{"formula": "SrSnTeO6", "sg": "P312", "case": "(0001) surface, ending in half a plane of Sr over 3 O, from the bulk band edges", "xc": "HSE06", "conduction band minimum below the vacuum level [eV]": 1.4}
{"formula": "chalcopyrite InAgTe2", "case": "(001) facet, half a layer of Te termination above AgIn, from the bulk band edges", "xc": "HSE06", "conduction band minimum below the vacuum level [eV]": 3.9}
{"formula": "ordered AgAlTe1.5Se0.5", "sg": "C2", "case": "(20-1) facet, Te termination above Al, from the bulk band edges", "xc": "r²SCAN+rVV10", "conduction band minimum below the vacuum level [eV]": 3.9}
{"formula": "AgAsS", "sg": "Pnma", "case": "(010) facet, half a layer of AgAsS termination above AgAsS, from the bulk band edges", "xc": "HSE06", "conduction band minimum below the vacuum level [eV]": 4.2}
{"formula": "ordered Sr0.5Ca0.5O2", "sg": "C2/m", "case": "(001) facet, O termination above Ca, from the bulk band edges", "xc": "HSE06", "conduction band minimum below the vacuum level [eV]": 0.6}
{"formula": "petedunnite (CaZnSi2O6)", "sg": "C2/c", "case": "(11-1) surface, ending in CaO over SiO, from the bulk band edges", "xc": "r2SCAN", "conduction band minimum below the vacuum level [eV]": 1.3}
{"formula": "TiSrO3", "sg": "Imma", "case": "(011) facet, O termination above Ti, from the bulk band edges", "xc": "HSE06", "conduction band minimum below the vacuum level [eV]": 4.8, "experimental value": "TiSrO3 (Pm-3m): electron affinity 3.9 eV"}
{"formula": "MgCd3O4", "sg": "P-43m", "case": "(110) surface, ending in O over 2 Cd, from the bulk band edges", "xc": "HSE06", "conduction band minimum below the vacuum level [eV]": 4.8}
{"formula": "chalcopyrite BeGeAs2", "case": "(101) facet, half a layer of As termination above Be, from the bulk band edges", "xc": "r2SCAN", "conduction band minimum below the vacuum level [eV]": 3.8}
{"formula": "HgCuAgSiS4", "sg": "I-4", "case": "(112) facet, S termination above 2 S, from the bulk band edges", "xc": "HSE06", "conduction band minimum below the vacuum level [eV]": 4.9}
{"formula": "TlF", "sg": "Pbcm", "case": "(201) facet, Tl termination above F, Tl and F, from the bulk band edges", "xc": "r²SCAN+rVV10", "conduction band minimum below the vacuum level [eV]": 2.8}
{"formula": "In2O5P", "sg": "P-1", "case": "(10-2) facet, O termination above O and O, from the bulk band edges", "xc": "r2SCAN", "conduction band minimum below the vacuum level [eV]": 4.0}